Calculated properties

We ran optB88-vdW//r2SCAN+rVV10 on the reaction [C6H6N]* + WF6 → F* + [C6H6N]WF5* at a full inhibitor layer of aniline (bound by aniline → C6H6N* + ½ H2; 2.7 per nm²) on clean (110) facet of W (1.48 nm² supercell) (remark: not checked against measurements) and found that its reaction energy (from the separated reactants to the adsorbed products) is -0.93 eV.
We ran rev-vdW-DF2//r2SCAN+rVV10 on an inhibitor layer of aniline (bound by aniline → C6H6N* + ½ H2) on clean (111) facet of Rh (0.99 nm² supercell) (remark: r2SCAN+rVV10 missed its lab check on layers' densities and losses; its electronic state is in doubt) and found that its reaction energy per added molecule (from 0 to 1 per nm²) is -2.06 eV.
When the reaction N-H* + Ru(tmm)(CO)3 → N-Ru(CO)3(tmm·H)* (Ru(tmm)(CO)3 = tricarbonyl(trimethylenemethane)ruthenium) on aminated monoclinic HfO2(001), with 3.8 bridging NH2 and 3.8 bridging OH per nm² (1.06 nm² cell) is calculated with rev-vdW-DF2//r2SCAN+rVV10 (remark: r2SCAN+rVV10 missed its lab check on barriers; the slab has a lower form), the transition-state energy (relative to the separated reactants) is 1.12 eV.
When the reaction [C2H5S]* + Ru(tmm)(CO)3 → [C2H5S]Ru(tmm)(CO)2* + CO (Ru(tmm)(CO)3 = tricarbonyl(trimethylenemethane)ruthenium) at a full inhibitor layer of diethyl sulfide (bound by Et2S → C2H5S* + C2H5*; 2.5 per nm²) on clean (0001) facet of Ru (1.57 nm² supercell) is calculated with r2SCAN+rVV10 (remark: not checked against measurements; an unconfirmed saddle), the transition-state energy (relative to the separated reactants) is 0.42 eV and the activation barrier (from the adsorbed state) is 1.10 eV.
We ran RPBE//r2SCAN+rVV10 on the reaction Hf(MeCp)2Me2 → Hf(MeCp)2Me* + Me* (Hf(MeCp)2Me2 = dimethylbis(methylcyclopentadienyl)hafnium) on disordered RuO2 layer on Ru(0001), with 3.8 OH per nm² (a model of ruthenium's native oxide) (1.57 nm² cell) (remark: not checked against measurements; its electronic state is in doubt; one patch of a glass that a learned potential made) and found that its reaction energy (from the separated reactants to the adsorbed products) is -0.25 eV.
We ran transition-state theory on rev-vdW-DF2//r2SCAN+rVV10 on the reaction O-H* + Ru(acac)3 → O-Ru(acac)2* + Hacac (Ru(acac)3 = tris(acetylacetonato)ruthenium) at a full inhibitor layer of (dimethylamino)trimethylsilane (bound by SiMe3(NMe2) + H* → SiC3H9* + C2H7N; 0.7 per nm²) on methylated a-SiO2 (SiOCH model) with 2.8 Si-CH3 and 1.4 OH per nm² (1.45 nm² surface unit cell, gas-phase pressure of 10 Pa) (remark: not checked against measurements; an unconfirmed saddle; crowded by its periodic images; one patch of a glass that a learned potential made; the separated products may be too high; the slab may have a lower form; with estimated vibrations) and found that its log10 of the net rate per site in s⁻¹, ignoring competing reactions (150 °C) is -15.0 and its log10 of the net rate per site in s⁻¹, ignoring competing reactions (250 °C) is -13.0.
We ran transition-state theory on ωB97M-V//r2SCAN+rVV10 on the reaction Ru(C6H6)* + H2 → Ru(H2)* + C6H6 (with the co-reactant's H-H bond parted) on hydroxylated monoclinic ZrO2(-111), with 4.5 bridging OH per nm², carrying the product of Ru(C6H6)(chd) → Ru(C6H6)* + chd (1.33 nm² cell, gas at 10 Pa) (remark: not checked against measurements; a lower path may exist; the adsorbed product is no minimum) and found that its log10 of the net rate per site in s⁻¹, ignoring competing reactions (150 °C) is -9.7, its log10 of the net rate per site in s⁻¹, ignoring competing reactions (250 °C) is -6.6, its log10 of the net rate per site in s⁻¹, ignoring competing reactions (350 °C) is -4.6 and its log10 of the net rate per site in s⁻¹, ignoring competing reactions (450 °C) is -3.2.
When the reaction Ru(dmpd)* + H2 → RuH(dmpd)* + H* (with that H on an atom that held the fragment) on amorphous MoO3 with 4.1 OH per nm² (a model of molybdenum's native oxide), carrying the product of O-H* + Ru(dmpd)2 → O-Ru(dmpd)* + Hdmpd (1.46 nm² surface unit cell, gas-phase pressure of 10 Pa) is calculated with transition-state theory on rev-vdW-DF2//r2SCAN+rVV10 (remark: not checked against measurements; from a constrained structure, not a true saddle; one patch of a glass that a learned potential made; the precursor's own reaction is doubtful; with estimated vibrations), the Arrhenius activation energy of the reaction from the adsorbed state (250 °C) is 1.07 eV, the log10 of the rate constant of the reaction from the adsorbed state in s⁻¹ (250 °C) is 1.5, the log10 of the reverse rate constant in s⁻¹ (250 °C) is 2.5 and the log10 of the forward rate per site in s⁻¹, ignoring the reverse reaction (250 °C) is -6.4.
When the reaction [C5H14NSi]* + Hf(NMe2)4 → NMe2* + [C5H14NSi]Hf(NMe2)3* (Hf(NMe2)4 = tetrakis(dimethylamido)hafnium) at a full inhibitor layer of (dimethylamino)trimethylsilane (bound by SiMe3(NMe2) → SiC5H14N* + ½ H2; 1.9 per nm²) on bare Ir(111) (1.59 nm² cell, gas at 10 Pa) is calculated with transition-state theory on r2SCAN+rVV10 (remark: not checked against measurements; the product can fall back, so it assumes a further step that takes 1 s; with estimated vibrations), the log10 of the net rate per site in s⁻¹, ignoring competing reactions (150 °C) is -28.1, the log10 of the net rate per site in s⁻¹, ignoring competing reactions (250 °C) is -26.8 and the log10 of the net rate per site in s⁻¹, ignoring competing reactions (350 °C) is -25.8.
We ran transition-state theory on HSE06-D3(BJ)//r2SCAN+rVV10 on the reaction [C2H3O2]* + HfCl4 → Cl* + [C2H3O2]HfCl3* at a full inhibitor layer of acetic acid (bound by AcOH + OH* → C2H3O2* + H2O; 5.6 per nm²) on Cu2O(100) with 5.6 bridging OH/nm² (model of native copper oxide) (1.43 nm² surface unit cell, gas-phase pressure of 10 Pa) (remark: not checked against measurements; from a constrained structure, not a true saddle; in the adsorbed product the ligand only bridges to the surface; the product can fall back, so it assumes a further step that takes 1 s; the top lies beyond the product, and no barrier on the way was located; with estimated vibrations) and found that its log10 of the net rate per site in s⁻¹, ignoring competing reactions (250 °C) is -4.1.
We ran rev-vdW-DF2//r2SCAN+rVV10 on the reaction C2H5* + H2 → C2H6 + H* at a full inhibitor layer of iodoethane (bound by EtI → C2H5* + I*; 2.6 per nm²) on clean (110) facet of Mo (1.54 nm² supercell) (remark: r2SCAN+rVV10 missed its lab check on layers' densities and losses; a lower path may exist; the saddle may be that of another motion) and found that its activation barrier (from the adsorbed state) is 0.54 eV, its transition-state energy (relative to the separated reactants) is 0.48 eV and its largest barrier from a minimum on the path itself is 1.33 eV.
When the reaction O-H* + Ru(EtCp)2 → O-Ru(EtCp)* + EtCpH (Ru(EtCp)2 = bis(ethylcyclopentadienyl)ruthenium) at a full inhibitor layer of (dimethylamino)trimethylsilane (bound by SiMe3(NMe2) + H* → SiC3H9* + C2H7N; 2.8 per nm²), less one molecule per cell, on hydroxylated w-ZnO(0001) with 5.6 bridging OH nm⁻² (1.44 nm² surface unit cell, gas-phase pressure of 10 Pa) is calculated with transition-state theory on optB88-vdW//r2SCAN+rVV10 (remark: not checked against measurements; an unconfirmed saddle; the polar slab has an unscreened field; the separated products may be too high; with estimated vibrations), the log10 of the net rate per site in s⁻¹, ignoring competing reactions (150 °C) is -14.5, the log10 of the net rate per site in s⁻¹, ignoring competing reactions (250 °C) is -12.0 and the log10 of the net rate per site in s⁻¹, ignoring competing reactions (350 °C) is -10.3.